{"compound": "YFe6Ga6", "space_group": "Immm, No. 71", "method": "r²SCAN", "per-atom electron population of the occupied Y(4d) states": 2.4, "occupied Y 4d band center relative to the Fermi level [eV]": -2.73, "per-atom electron population of the occupied Fe(3d) states": 6.8, "occupied Fe 3d band center relative to the Fermi level [eV]": -2.46, "per-atom electron population of the occupied Ga(4s) states": 1.2, "occupied Ga 4s band center relative to the Fermi level [eV]": -6.62}
{"compound": "Mn3Pd4Zn", "space_group": "I4/mmm, No. 139", "method": "r²SCAN", "per-atom electron population of the occupied Mn(3d) states": 5.4, "occupied Mn 3d band center relative to the Fermi level [eV]": -3.75, "per-atom electron population of the occupied Pd(4d) states": 9.4, "occupied Pd 4d band center relative to the Fermi level [eV]": -3.68, "per-atom electron population of the occupied Zn(3d) states": 10, "occupied Zn 3d band center relative to the Fermi level [eV]": -7.66}
{"compound": "Cs2KSmCl6", "space_group": "Fm-3m, No. 225", "method": "r2SCAN+rVV10", "per-atom electron population of the occupied Cs(5p) states": 6.0, "occupied Cs 5p band centre relative to the VBM [eV]": -6.08, "per-atom electron population of the occupied K(3p) states": 6.0, "occupied K 3p band centre relative to the VBM [eV]": -10.51, "per-atom electron population of the occupied Sm(5d) states": 1.7, "per-atom electron population of the occupied Cl(3p) states": 5.6}
{"compound": "AgCu2GaTe4", "space_group": "I-42m, No. 121", "method": "r2SCAN+rVV10", "per-atom electron population of the occupied Ag(4d) states": 9.8, "occupied Ag 4d band center relative to the Fermi level [eV]": -4.27, "per-atom electron population of the occupied Cu(3d) states": 9.7, "occupied Cu 3d band center relative to the Fermi level [eV]": -2.57, "per-atom electron population of the occupied Ga(4s) states": 1.2, "occupied Ga 4s band center relative to the Fermi level [eV]": -7.08}
{"compound": "Sc4SeS3", "space_group": "Pm-3m, No. 221", "method": "r²SCAN", "per-atom electron population of the occupied Sc(3d) states": 2.0, "occupied Sc 3d band center relative to the Fermi level [eV]": -3.55, "per-atom electron population of the occupied Se(4p) states": 4.7, "occupied Se 4p band center relative to the Fermi level [eV]": -5.61, "per-atom electron population of the occupied S(3p) states": 4.8, "occupied S 3p band center relative to the Fermi level [eV]": -5.61}
{"compound": "Na2NiSi4O10", "space_group": "P-1, No. 2", "method": "r2SCAN+U", "per-atom electron population of the occupied Ni(3d) states": 8.2, "occupied Ni 3d band centre relative to the VBM [eV]": -2.24, "per-atom electron population of the occupied Si(3p) states": 0.9, "occupied Si 3p band centre relative to the VBM [eV]": -5.37, "per-atom electron population of the occupied O(2p) states": 5.2, "occupied O 2p band centre relative to the VBM [eV]": -3.47}
{"compound": "La3Cu4P4O2", "space_group": "I4/mmm", "method": "r²SCAN", "per-atom electron population of the occupied La(5d) states": 1.7, "occupied La 5d band center relative to the Fermi level [eV]": -3.43, "per-atom electron population of the occupied La(4f) states": 0.2, "occupied La 4f band center relative to the Fermi level [eV]": -2.40, "per-atom electron population of the occupied Cu(3d) states": 9.7, "occupied Cu 3d band center relative to the Fermi level [eV]": -3.22}
{"compound": "CaLa3Ga4", "space_group": "P4/mmm, No. 123", "method": "r²SCAN", "per-atom electron population of the occupied La(5d) states": 2.2, "occupied La 5d band center relative to the Fermi level [eV]": -1.97, "per-atom electron population of the occupied La(4f) states": 0.2, "occupied La 4f band center relative to the Fermi level [eV]": -0.96, "per-atom electron population of the occupied Ga(4s) states": 1.3, "occupied Ga 4s band center relative to the Fermi level [eV]": -5.86}
{"compound": "Ca2NbWO6", "space_group": "P21/c, No. 14", "method": "r2SCAN+U", "per-atom electron population of the occupied Nb(4d) states": 2.6, "occupied Nb 4d band centre relative to the VBM [eV]": -5.86, "per-atom electron population of the occupied W(5d) states": 4.0, "occupied W 5d band centre relative to the VBM [eV]": -3.25, "per-atom electron population of the occupied O(2p) states": 5.1, "occupied O 2p band centre relative to the VBM [eV]": -4.56}
{"compound": "Ca3Ag9In2", "space_group": "Immm, No. 71", "method": "r²SCAN", "per-atom electron population of the occupied Ag(4d) states": 9.9, "occupied Ag 4d band center relative to the Fermi level [eV]": -4.93, "per-atom electron population of the occupied In(5s) states": 1.5, "occupied In 5s band center relative to the Fermi level [eV]": -5.56, "per-atom electron population of the occupied In(5p) states": 2.8, "occupied In 5p band center relative to the Fermi level [eV]": -2.62}
{"compound": "Ba2GeSi3", "space_group": "Fmmm, No. 69", "method": "r²SCAN", "per-atom electron population of the occupied Ba(5p) states": 6.0, "occupied Ba 5p band center relative to the Fermi level [eV]": -13.69, "per-atom electron population of the occupied Ge(4s) states": 1.5, "occupied Ge 4s band center relative to the Fermi level [eV]": -8.67, "per-atom electron population of the occupied Ge(4p) states": 3.2, "occupied Ge 4p band center relative to the Fermi level [eV]": -3.10}
{"compound": "CoCm2(SO4)2(TeO3)2", "space_group": "P-1, No. 2", "method": "r2SCAN+U", "per-atom electron population of the occupied Te(5s) states": 1.3, "occupied Te 5s band centre relative to the VBM [eV]": -8.40, "per-atom electron population of the occupied Te(5p) states": 1.9, "occupied Te 5p band centre relative to the VBM [eV]": -4.44, "per-atom electron population of the occupied S(3p) states": 1.2, "occupied S 3p band centre relative to the VBM [eV]": -7.11}